We ran r2SCAN+rVV10 on CO on the (101) surface of α-cristobalite SiO2 carrying 4.9 F atoms per nm² (undissociated, 0.61 molecules/nm²) and found that its surface distortion energy is 0.00 eV, its adsorbate contribution to the deformation energy is 0.00 eV, its adsorbate-surface interaction energy E_int at the adsorbed geometry is -0.16 eV, its nonlocal vdW term of the adsorption energy is -0.09 eV, its change in zero-point energy upon adsorption is 0.02 eV and its largest harmonic wavenumber of the adsorbed species is 2204 cm-1.